Computed values

Tl<sub>3</sub>InP<sub>2</sub>As<sub>2</sub> in C2; DFT-PBEsol; volume per atom: 28.2 Å^3/atom
TaV2SiC4 in P3m1; DFT-PBEsol; lowest optical phonon frequency at Γ (imaginary shown as negative): 73.87 cm⁻¹
ordered Ga<sub>0.2</sub>Al<sub>0.8</sub>Sb<sub>0.4</sub>As<sub>0.6</sub> in R3m; DFT-HSE06; calculated smallest valence-to-conduction band gap at the same k-point: 0.653 eV; hole effective mass (harmonic mean over directions): 0.251 mₑ
TiCrN (titanium chromium nitride) in P4/nmm; DFT-r2SCAN; volume per atom: 10.3 Å^3/atom